Computed values

LC-ωPBE + transition-state theory with a kT/h prefactor predicts that a C dangling bond (backed by three C) near the interface of SiO2 on diamond(111) (0.7 Å into the diamond from interface 1, total charge 0, reaction: C• + H2 → C-H + H) (remark: one path at one site in one model; not checked against measurements) has a log10(k$_f$/s⁻¹) with zero-point energy correction at 125 °C of 4.9, a log10(k$_f$/s⁻¹) with zero-point energy correction at 400 °C of 8.4, a log10 of the ZPE-corrected reverse rate constant in s⁻¹ at 125 °C of 4.2 and a log10 of the ZPE-corrected reverse rate constant in s⁻¹ at 400 °C of 8.0.